Simulation summary

r2SCAN molecular dynamics gives one impact of a neutral 75 eV Ar atom on Si(100)-(2×1), with one Cl on each dimer atom (incident along the normal, aimed at a point 0.1 Å from the highest atom, which is Cl, on a line that passes 0.10 Å from Cl 1.9 Å above the top and 0.67 Å from Si at the top, slab at 0 K, depths below the host's highest atom, negative above it) (remark: one trajectory, not a mean) a substrate kinetic energy E_k at 0.7 fs of 0.00 eV, a substrate kinetic energy E_k at 4.1 fs of 0.00 eV, a substrate kinetic energy E_k at 7.5 fs of 0.00 eV, a substrate kinetic energy E_k at 11 fs of 0.23 eV, a substrate kinetic energy E_k at 15 fs of 8.99 eV and a substrate kinetic energy E_k at 16 fs of 18.87 eV.